[harmonic transition-state theory on RPBE//rev-vdW-DF2] cyclo[CH(O)CH2CHCHCHCH]* + O* → cyclo[CH(O)CHCHCHCHCH]* + OH* on Rh(111) (remark: a lower path, on which other bonds change too, may exist): log10 of the forward rate constant in s⁻¹ at 200 °C, per site at unit coverages = 0.4, log10 of the forward rate constant in s⁻¹ at 300 °C, per site at unit coverages = 2.7, log10 of the forward rate constant in s⁻¹ at 400 °C, per site at unit coverages = 4.3, log10 of the backward rate constant in site⁻¹ s⁻¹ at 300 °C and unit coverages = 0.8
[harmonic transition-state theory on optB88-vdW//rev-vdW-DF2] the reaction MoO2Cl2* → MoO2Cl* + Cl* on Si-terminated tetragonal MoSi2(112) precovered with 12.1 O per nm², 1.24 nm² cell (remark: the same calculation in rev-vdW-DF2 missed its lab check on clean surfaces' barriers; the surface itself rearranges; an adsorbed state may be short-lived; it may split as it lands; the layer has a lower arrangement that the search missed; the saddle has no imaginary mode on a rigid slab; the layer rearranges into a higher form than its reference, and a lower one may exist; may include a further rebuilding of the surface; DFT didn't follow the whole path): log10(k_f/s⁻¹) at 200 °C = -18.6, log10(k_f/s⁻¹) at 300 °C = -13.4, log10(k_f/s⁻¹) at 400 °C = -9.8
[harmonic transition-state theory on rev-vdW-DF2] MoCl4* dissociation to MoCl3* + Cl* on Si/Mo(110) with 10.7 Si atoms/nm², 1.12 nm² surface supercell (remark: this method missed its lab check on clean surfaces' barriers; may be too fast, as any rise to the separated fragments isn't counted): log10(k_f/s⁻¹) at 200 °C = 11.6, log10(k_f/s⁻¹) at 300 °C = 11.8, log10(k_f/s⁻¹) at 400 °C = 11.9, log10 of the fraction of gas-phase collisions with the surface that lead to reaction at 300 °C = 0.0
[harmonic transition-state theory on RPBE//rev-vdW-DF2] the reaction Ru(CF3C(O)CC(CF3)O)(hfac)* → Ru(hfac)* + CF3C(O)CC(CF3)O* on Ru(0001), hfac: hexafluoroacetylacetonate (remark: the barrier may be too low, as DFT didn't follow the whole path; DFT didn't follow the whole path): log10(k_f/s⁻¹) at 200 °C = 4.5, log10(k_f/s⁻¹) at 300 °C = 6.1, log10(k_f/s⁻¹) at 400 °C = 7.3, log10 of the backward rate constant in site⁻¹ s⁻¹ at 300 °C and unit coverages = 6.7
[harmonic transition-state theory on optB88-vdW//rev-vdW-DF2] surface reaction cyclo[CH2CH2CH2CH2CH2CH]* → cyclo[CH2CH2CH2CH2CHCH]* + H* on a C54-TiSi2(111) surface terminated by Si (remark: the same calculation in rev-vdW-DF2 missed its lab check on barriers): log10(k_f/s⁻¹) at 200 °C = -0.9, log10(k_f/s⁻¹) at 300 °C = 1.4, log10(k_f/s⁻¹) at 400 °C = 3.1, log10 of the backward rate constant in site⁻¹ s⁻¹ at 300 °C and unit coverages = 4.3
[harmonic transition-state theory on optB88-vdW//rev-vdW-DF2] dissociation of adsorbed Co(CH2CHCH2)(CO)3 into adsorbed Co(CO)3 and CH2CHCH2 on the Si-terminated CoSi2(111) surface (remark: the same calculation in rev-vdW-DF2 missed its lab check on barriers; an adsorbed state has a lower form, perhaps behind a barrier; DFT didn't follow the whole path): log10(k_f/s⁻¹) at 200 °C = 3.6, log10(k_f/s⁻¹) at 300 °C = 5.2, log10(k_f/s⁻¹) at 400 °C = 6.3
[harmonic transition-state theory on optB88-vdW//rev-vdW-DF2] reaction H2* + Cl* → HCl* + H* on Al/Ni-terminated NiAl(110) precovered with 8.5 Cl per nm², 0.94 nm² surface supercell (remark: the same calculation in rev-vdW-DF2 missed its lab check on clean surfaces' barriers; the barrier may be too high, as the path starts above the reactants' lowest state; the layer rearranges into a higher form than its reference, and a lower one may exist): log10 of the forward rate constant in s⁻¹ at 200 °C, per site at unit coverages = -3.8, log10 of the forward rate constant in s⁻¹ at 300 °C, per site at unit coverages = -1.5, log10 of the forward rate constant in s⁻¹ at 400 °C, per site at unit coverages = 0.1, log10 of the backward rate constant in site⁻¹ s⁻¹ at 300 °C and unit coverages = 3.7
[harmonic transition-state theory on optB88-vdW//rev-vdW-DF2] the reaction Ir(CH2CCH2)(CO)3* → Ir(CO)3* + CH2CCH2* on Ir(211) (remark: the same calculation in rev-vdW-DF2 missed its lab check on barriers): log10(k_f/s⁻¹) at 200 °C = 8.9, log10(k_f/s⁻¹) at 300 °C = 9.6, log10(k_f/s⁻¹) at 400 °C = 10.1, log10 of the backward rate constant in site⁻¹ s⁻¹ at 300 °C and unit coverages = -1.0
[harmonic transition-state theory on rev-vdW-DF2] reaction Al(C2H5)(acac)* → Al(acac)* + C2H5* on Al-terminated θ-CuAl2(001), acac: acetylacetonate (remark: this method missed its lab check on barriers): log10(k_f/s⁻¹) at 200 °C = 0.8, log10(k_f/s⁻¹) at 300 °C = 2.9, log10(k_f/s⁻¹) at 400 °C = 4.4
[harmonic transition-state theory on rev-vdW-DF2] the reaction cyclo[C(O)CCHCHCH]* → CHCHCHCCO* on Cu(111) (remark: this method missed its lab check on barriers): log10(k_f/s⁻¹) at 200 °C = -0.4, log10(k_f/s⁻¹) at 300 °C = 2.2, log10(k_f/s⁻¹) at 400 °C = 3.9, log10 k_b(300 °C) in s⁻¹, backward reaction = 5.8
[harmonic transition-state theory on optB88-vdW//rev-vdW-DF2] the reaction SiH3N(CH3)2* → N(CH3)2* + SiH3* on W(110) (remark: the same calculation in rev-vdW-DF2 missed its lab check on barriers; it probably has a faster way to split): log10(k_f/s⁻¹) at 200 °C = 8.9, log10(k_f/s⁻¹) at 300 °C = 9.7, log10(k_f/s⁻¹) at 400 °C = 10.3, log10 of the backward rate constant in site⁻¹ s⁻¹ at 300 °C and unit coverages = 7.2, log10 of the fraction of gas-phase collisions with the surface that lead to reaction at 300 °C = 0.0
[harmonic transition-state theory on r2SCAN+rVV10//rev-vdW-DF2] reaction Ni(CH3N(CH3)CH2C(CH3)O)* → Ni* + CH3N(CH3)CH2C(CH3)O* on Ni-terminated δ-Ni2Si(100) (axes b < a < c) (remark: the same calculation in rev-vdW-DF2 missed its lab check on barriers; no saddle, as the path falls straight to the products): log10(k_f/s⁻¹) at 200 °C = 7.3, log10(k_f/s⁻¹) at 300 °C = 8.2, log10(k_f/s⁻¹) at 400 °C = 8.9, log10 of the backward rate constant in site⁻¹ s⁻¹ at 300 °C and unit coverages = 9.6
[harmonic transition-state theory on rev-vdW-DF2] AlH(CH3)2F(ads) → AlH(CH3)2(ads) + F(ads) on Al-terminated RuAl(100) (remark: this method missed its lab check on barriers): log10(k_f/s⁻¹) at 200 °C = 7.4, log10(k_f/s⁻¹) at 300 °C = 8.3, log10(k_f/s⁻¹) at 400 °C = 9.0, log10 of the backward rate constant in site⁻¹ s⁻¹ at 300 °C and unit coverages = 10.3